Formula  System  Theory  Remark  Result
a-As2Se3  one CO molecule, at one cell's bottleneck, centred 2.23 Å from the nearest atom of the undisturbed glass, closest contact C to Se 3.00 Å, at the transition state  r2SCAN+rVV10  a learned potential made the glass; a lower path may be missing  rigid-host harmonic ω_max of the guest 2120 cm^-1; rigid-host harmonic frequency ω of guest mode 2 (in descending order of frequency) 200 cm^-1; 3rd highest harmonic frequency of the guest (host atoms fixed) 170 cm^-1; 4th highest harmonic frequency from the guest-only partial Hessian 150 cm^-1; 5th highest harmonic frequency from the guest-only partial Hessian 120 cm^-1
amorphous hydrogenated silicon carbonitride (a-SiCN:H) containing 21 at.% hydrogen (Si46N32C26H28 model)  one H2O molecule, at one cell's bottleneck, in a ring of 8 Si, 4 C and 4 N atoms, centred 1.68 Å from the nearest atom of the undisturbed glass, closest contact H to N 1.52 Å, at the transition state  r2SCAN+rVV10  the glass is a bond-switching model; for the intact gas, which may also react with the glass  rigid-host harmonic ω_max of the guest 3770 cm^-1; rigid-host harmonic frequency ω of guest mode 2 (in descending order of frequency) 2880 cm^-1; 3rd highest harmonic frequency of the guest (host atoms fixed) 1540 cm^-1; 4th highest harmonic frequency from the guest-only partial Hessian 990 cm^-1; 5th highest harmonic frequency from the guest-only partial Hessian 710 cm^-1; 6th highest harmonic frequency from the guest-only partial Hessian 410 cm^-1
a-InGaZnO4  one Ar atom, at one cell's bottleneck, in a ring of 3 Ga, 2 In and 5 O atoms, centred 1.79 Å from the nearest atom of the undisturbed glass, closest contact Ar to O 2.47 Å, at the transition state  r2SCAN+rVV10  a learned potential made the glass; bonds of the glass change; a lower path may be missing  rigid-host harmonic ω_max of the guest 330 cm^-1; rigid-host harmonic frequency ω of guest mode 2 (in descending order of frequency) 240 cm^-1
a-Na2Si2O5  one Ar atom, at one cell's bottleneck, in a ring of 2 Na, 4 Si and 6 O atoms, centred 2.13 Å from the nearest atom of the undisturbed glass, closest contact Ar to Na 2.53 Å, at the transition state  r2SCAN+rVV10  a learned potential made the glass; bonds of the glass change  rigid-host harmonic ω_max of the guest 250 cm^-1; rigid-host harmonic frequency ω of guest mode 2 (in descending order of frequency) 220 cm^-1
reduced-density amorphous SiO2  one CO2 molecule, at one cell's bottleneck, centred 2.91 Å from the nearest atom of the undisturbed glass, closest contact O to O 2.93 Å, at the transition state  r2SCAN+rVV10  the glass is a bond-switching model; one of the path's saddles is unconfirmed, so the barrier may be too low; the top is approximate, as no saddle converged  7th highest harmonic frequency from the guest-only partial Hessian 60 cm^-1; 8th highest harmonic frequency from the guest-only partial Hessian 50 cm^-1
a-Sc2O3  one Kr atom, at one cell's lowest site, centred 1.01 Å from the nearest atom of the undisturbed glass, closest contact Kr to Sc 2.71 Å, at rest  r2SCAN+rVV10  a learned potential made the glass; bonds of the glass change  rigid-host harmonic ω_max of the guest 170 cm^-1; rigid-host harmonic frequency ω of guest mode 2 (in descending order of frequency) 120 cm^-1; 3rd highest harmonic frequency of the guest (host atoms fixed) 120 cm^-1
a-GeSe2  one H2 molecule, at one cell's bottleneck, centred 2.29 Å from the nearest atom of the undisturbed glass, closest contact H to Se 2.49 Å, at the transition state  r2SCAN+rVV10  a learned potential made the glass  rigid-host harmonic ω_max of the guest 4260 cm^-1; rigid-host harmonic frequency ω of guest mode 2 (in descending order of frequency) 620 cm^-1; 3rd highest harmonic frequency of the guest (host atoms fixed) 370 cm^-1; 4th highest harmonic frequency from the guest-only partial Hessian 300 cm^-1; 5th highest harmonic frequency from the guest-only partial Hessian 290 cm^-1
amorphous CaMgSi2O6  one Ar atom, at one cell's lowest site, centred 2.65 Å from the nearest atom of the undisturbed glass, closest contact Ar to Ca 2.78 Å, at rest  r2SCAN+rVV10  a learned potential made the glass  rigid-host harmonic ω_max of the guest 200 cm^-1; rigid-host harmonic frequency ω of guest mode 2 (in descending order of frequency) 170 cm^-1; 3rd highest harmonic frequency of the guest (host atoms fixed) 130 cm^-1